Calculated properties

Calculations on Co6HfSi6 (P6/mmm, #191) with PET-OMat-S (machine-learned potential) yield a V/N of 12 Å^3/atom.

Calculations on BeS4Zn3 (P-43m, #215) with hybrid DFT (HSE06) yield a V/N of 18 Å^3/atom.